Simulation summary

compound; system; method; remark; result
cleavage of adsorbed (CH3)3CNH2 to adsorbed CH3C(CH2)(CH3)NH2 plus adsorbed H on Mo(110) precovered to 1.1 PhMe per nm²; A = 1.75 nm²; harmonic transition-state theory on optB88-vdW//rev-vdW-DF2; "the same calculation in rev-vdW-DF2 missed its lab check on clean surfaces' barriers; may be too fast, as any rise to the separated fragments isn't counted"; "log10 of the forward rate constant in s⁻¹ (200 °C) 5.8; log10 of the forward rate constant in s⁻¹ (300 °C) 7.0; log10 of the forward rate constant in s⁻¹ (400 °C) 7.8"
the reaction Mo(C6H6)2(NH3)* → Mo(C6H6)(NH3)* + C6H6* on Mo/N-terminated β-Mo2N(001); -; harmonic transition-state theory on optB88-vdW//rev-vdW-DF2; "the same calculation in rev-vdW-DF2 missed its lab check on barriers; an adsorbate's ring lies on the surface, and has nearly left its metal"; "log10 of the forward rate constant in s⁻¹ (200 °C) 7.1; log10 of the forward rate constant in s⁻¹ (300 °C) 8.3; log10 of the forward rate constant in s⁻¹ (400 °C) 9.1"
decomposition of surface-bound RhH(CO)4 to surface-bound Rh(CO)4 and H on Rh(111) already carrying 9.9 H adatoms per nm²; A = 1.01 nm²; harmonic transition-state theory on rev-vdW-DF2; "this method missed its lab check on clean surfaces' barriers; an adsorbed state may be short-lived; it may split as it lands; may be too fast, as any rise to the separated fragments isn't counted"; "log10 of the forward rate constant in s⁻¹ (200 °C) 13.0; log10 of the forward rate constant in s⁻¹ (300 °C) 13.1; log10 of the forward rate constant in s⁻¹ (400 °C) 13.1"
dissociation of adsorbed Zr(C2H4)Br3 into adsorbed ZrBr3 and C2H4 on the Al-terminated (110) surface of D0₂₃ ZrAl3; -; harmonic transition-state theory on optB88-vdW//rev-vdW-DF2; the same calculation in rev-vdW-DF2 missed its lab check on barriers; "log10 of the forward rate constant in s⁻¹ (200 °C) 4.5; log10 of the forward rate constant in s⁻¹ (300 °C) 6.0; log10 of the forward rate constant in s⁻¹ (400 °C) 7.1; log10 of the backward rate constant in s⁻¹ (300 °C, per site at unit coverages) 9.5"
reaction Al(N(CH3)2)2(acac)* → Al(N(CH3)2)2* + acac* on Al-terminated Ni2Al3(10-11); acac: acetylacetonate; harmonic transition-state theory on r²SCAN+rVV10//rev-vdW-DF2; "the same calculation in rev-vdW-DF2 missed its lab check on barriers; the saddle has no imaginary mode on a rigid slab"; "log10 of the forward rate constant in s⁻¹ (200 °C) 1.4; log10 of the forward rate constant in s⁻¹ (300 °C) 3.5; log10 of the forward rate constant in s⁻¹ (400 °C) 5.0; log10 of the backward rate constant in s⁻¹ (300 °C, per site at unit coverages) 4.6; log10 of the reaction probability per collision from the gas (300 °C) 0.0"
RuOF4* → RuF4* + O* on Ru(0001) precovered with 11.8 H/nm²; A = 1.02 nm²; harmonic transition-state theory on RPBE//rev-vdW-DF2; may be too fast, as any rise to the separated fragments isn't counted; "log10 of the forward rate constant in s⁻¹ (200 °C) 11.1; log10 of the forward rate constant in s⁻¹ (300 °C) 11.5; log10 of the forward rate constant in s⁻¹ (400 °C) 11.8; log10 of the reaction probability per collision from the gas (300 °C, if the layer doesn't block it) 0.0"
dissociation of adsorbed CH3OH into adsorbed CH2OH and H on Ir(100); -; harmonic transition-state theory on optB88-vdW//rev-vdW-DF2; the same calculation in rev-vdW-DF2 missed its lab check on barriers; "log10 of the forward rate constant in s⁻¹ (200 °C) 6.6; log10 of the forward rate constant in s⁻¹ (300 °C) 7.5; log10 of the forward rate constant in s⁻¹ (400 °C) 8.1; log10 of the backward rate constant in s⁻¹ (300 °C, per site at unit coverages) 3.9; log10 of the reaction probability per collision from the gas (300 °C) -2.3"
reaction Si3H8* → SiH3SiHSiH3* + H* on Si-terminated Mo3Si(110) precovered with 3.7 PF3 per nm²; A = 1.35 nm²; harmonic transition-state theory on r²SCAN+rVV10//rev-vdW-DF2; "the same calculation in rev-vdW-DF2 missed its lab check on clean surfaces' barriers; the layer rearranges into a higher form than its reference, and a lower one may exist; the barrier may be too high, as the path starts above the reactants' lowest state"; "log10 of the forward rate constant in s⁻¹ (200 °C) 4.5; log10 of the forward rate constant in s⁻¹ (300 °C) 6.0; log10 of the forward rate constant in s⁻¹ (400 °C) 7.1; log10 of the backward rate constant in s⁻¹ (300 °C, per site at unit coverages) 4.4"
reaction Hf(NH3)CpCl3* → Hf(HCl)(NH2)CpCl2* on Hf/N-terminated HfN(100); -; harmonic transition-state theory on rev-vdW-DF2; "this method missed its lab check on barriers; an adsorbate's ring lies on the surface, and has nearly left its metal; the barrier may be far too high, as the path may not begin at the reactant's lowest pose; a reactant or product has no intact minimum; further bonds break past the saddle"; "log10 of the forward rate constant in s⁻¹ (200 °C) -10.3; log10 of the forward rate constant in s⁻¹ (300 °C) -6.4; log10 of the forward rate constant in s⁻¹ (400 °C) -3.8"
formation of RuCl2(CO)2* and CO* from RuCl2(CO)3* on the Al-terminated (100) face of RuAl precoated with aluminum at 14.9 at./nm²; A = 1.07 nm²; harmonic transition-state theory on RPBE//rev-vdW-DF2; "it may split as it lands; the layer is metastable; only an estimate, as no saddle converged; may be too fast, as any rise to the separated fragments isn't counted; further bonds break past the saddle"; "log10 of the forward rate constant in s⁻¹ (200 °C) 5.4; log10 of the forward rate constant in s⁻¹ (300 °C) 6.7; log10 of the forward rate constant in s⁻¹ (400 °C) 7.7"
reaction Cu(P(CH3)3)(acac)* → Cu(acac)* + P(CH3)3* on Al/Cu-terminated η2-CuAl(001) (axes b < c < a); acac: acetylacetonate; harmonic transition-state theory on r²SCAN+rVV10//rev-vdW-DF2; the same calculation in rev-vdW-DF2 missed its lab check on barriers; "log10 of the forward rate constant in s⁻¹ (200 °C) 4.2; log10 of the forward rate constant in s⁻¹ (300 °C) 5.6; log10 of the forward rate constant in s⁻¹ (400 °C) 6.6; log10 of the backward rate constant in s⁻¹ (300 °C, per site at unit coverages) 5.0; log10 of the reaction probability per collision from the gas (300 °C) 0.0"
surface reaction HCO_ads → CH_ads + O_ads on Ti5Si3(0001), Si/Ti termination; -; harmonic transition-state theory on optB88-vdW//rev-vdW-DF2; "the same calculation in rev-vdW-DF2 missed its lab check on barriers; the program warned about an electronic state"; "log10 of the forward rate constant in s⁻¹ (200 °C) 9.6; log10 of the forward rate constant in s⁻¹ (300 °C) 10.2; log10 of the forward rate constant in s⁻¹ (400 °C) 10.7"
PtCl2(CO)2(ads) → PtCl(CO)2(ads) + Cl(ads) on Si-terminated PtSi(011), axes b < a < c, at an Pt precoverage of 17.7 nm⁻²; A = 1.58 nm²; harmonic transition-state theory on rev-vdW-DF2; "this method missed its lab check on clean surfaces' barriers; the surface itself rearranges; an adsorbed state may be short-lived; may be too fast, as any rise to the separated fragments isn't counted"; "log10 of the forward rate constant in s⁻¹ (200 °C) 10.3; log10 of the forward rate constant in s⁻¹ (300 °C) 10.7; log10 of the forward rate constant in s⁻¹ (400 °C) 10.9"
loss of one Cl atom from adsorbed SiHCl2 to the surface, forming SiHCl* and Cl*, on Si-terminated MoSi2(112) in the tetragonal phase; -; harmonic transition-state theory on RPBE//rev-vdW-DF2; no saddle, as the path falls straight to the products; "log10 of the forward rate constant in s⁻¹ (200 °C) 6.9; log10 of the forward rate constant in s⁻¹ (300 °C) 7.8; log10 of the forward rate constant in s⁻¹ (400 °C) 8.4; log10 of the backward rate constant in s⁻¹ (300 °C, per site at unit coverages) 5.6"
chlorine loss from adsorbed SiCl4 (SiCl4* → SiCl3* + Cl*) on the Si-terminated C54-TiSi2(111) slab carrying 3.7 preadsorbed CH3CH(CH3)O/nm²; A = 1.36 nm²; harmonic transition-state theory on optB88-vdW//rev-vdW-DF2; "the same calculation in rev-vdW-DF2 missed its lab check on clean surfaces' barriers; the surface itself rearranges; the barrier may be too low, as DFT didn't follow the whole path; may be too fast, as any rise to the separated fragments isn't counted"; "log10 of the forward rate constant in s⁻¹ (200 °C) 4.8; log10 of the forward rate constant in s⁻¹ (300 °C) 6.3; log10 of the forward rate constant in s⁻¹ (400 °C) 7.4; log10 of the reaction probability per collision from the gas (300 °C, if the layer doesn't block it) -3.8"
decomposition of CH2CHNH2* into CHCHNH2* and H* over Ni/Si-terminated NiSi(010) (lattice constants ordered b < a < c); -; harmonic transition-state theory on optB88-vdW//rev-vdW-DF2; the same calculation in rev-vdW-DF2 missed its lab check on barriers; "log10 of the forward rate constant in s⁻¹ (200 °C) -2.1; log10 of the forward rate constant in s⁻¹ (300 °C) 0.6; log10 of the forward rate constant in s⁻¹ (400 °C) 2.5; log10 of the backward rate constant in s⁻¹ (300 °C, per site at unit coverages) 4.6; log10 of the reaction probability per collision from the gas (300 °C) 0.0"